compound  symmetry  system  functional  remark  result
MgMn2P2  P-3m1, trigonal  -  HSEsol  -  density of states within about 0.2 eV of the Fermi level 0.089 states/eV per atom; spin polarisation near the Fermi level -15.47 %; largest spin moment on one atom 4.458 μB
NiSbAs  Pmn21, orthorhombic  -  GGA-PBEsol  -  density of states within about 0.2 eV of the Fermi level 0.433 states/eV per atom
PdMn8  I4/mmm  on the lattice of PdNi8  r²SCAN+rVV10  doubtful: a missing or small moment may come from starting with too little spin, or none  density of states within about 0.2 eV of the Fermi level 1.170 states/eV per atom
Ag3Al  Pmm2  -  r²SCAN  doubtful: the k-mesh, or the interpolation on it, may be too coarse  density of states within about 0.2 eV of the Fermi level 0.278 states/eV per atom
PtAl5  P-3m1, trigonal  -  OFR2  -  density of states within about 0.2 eV of the Fermi level 0.382 states/eV per atom
Mg2RuSn  P63/mmc  -  r²SCAN  -  density of states within about 0.2 eV of the Fermi level 0.565 states/eV per atom
L12 PtNi3  -  +2% (110) biaxial strain, out-of-plane dimension fixed  MGGAC  -  density of states within about 0.2 eV of the Fermi level 1.170 states/eV per atom; mean Fermi velocity 2.824 10⁵ m/s; spin polarisation near the Fermi level -73.31 %; largest spin moment on one atom 0.917 μB
Co2FeGa  P4/mmm, tetragonal  in the Co2FeAl lattice  r²SCAN+SOC  -  density of states within about 0.2 eV of the Fermi level 0.382 states/eV per atom; largest spin moment on one atom 2.952 μB; largest orbital moment on one atom, in size 0.041 μB
ScPt2Zn  I4/mmm, tetragonal  -  r²SCAN+SOC  -  density of states within about 0.2 eV of the Fermi level 0.294 states/eV per atom; mean Fermi velocity 7.153 10⁵ m/s
Ta2AlC MAX phase  -  -3% (11-20) biaxial strain  LAK  -  density of states within about 0.2 eV of the Fermi level 0.263 states/eV per atom
V2Ir3  I4/mmm, tetragonal  -  HSE  -  density of states within about 0.2 eV of the Fermi level 0.912 states/eV per atom
Zn7Rh  Fm-3m, cubic  -  OFR2  doubtful  density of states within about 0.2 eV of the Fermi level 0.319 states/eV per atom
PtRh2  P-3m1, trigonal  -  r²SCAN  -  density of states within about 0.2 eV of the Fermi level 1.538 states/eV per atom; mean Fermi velocity 4.120 10⁵ m/s; Drude plasma energy (mean over directions) 8.420 eV; Drude plasma energy (in the basal plane) 8.776 eV; Drude plasma energy (along c) 7.660 eV; resistivity times mean free path, ρλ (mean over directions) 3.749 10⁻¹⁶ Ω m²
Zr3N2  R-3m, rhombohedral  +2.4% [1-100] uniaxial strain  HSE  -  density of states within about 0.2 eV of the Fermi level 0.296 states/eV per atom; energy relative to the unstrained cell 8.840 meV/atom; uniaxial stress, positive in tension 8.065 GPa
SrLaZnIn  F-43m, cubic  in the CaLaZnIn lattice  r²SCAN  -  density of states within about 0.2 eV of the Fermi level 0.605 states/eV per atom; mean Fermi velocity 3.516 10⁵ m/s; Drude plasma energy (mean over directions) 2.723 eV; resistivity times mean free path, ρλ (mean over directions) 29.88 10⁻¹⁶ Ω m²
TiCoAl  I4mm  -  AM05  -  density of states within about 0.2 eV of the Fermi level 0.936 states/eV per atom; mean Fermi velocity 2.289 10⁵ m/s; Drude plasma energy (mean over directions) 3.490 eV; Drude plasma energy (in the basal plane) 3.353 eV; Drude plasma energy (along c) 3.748 eV; resistivity times mean free path, ρλ (mean over directions) 12.19 10⁻¹⁶ Ω m²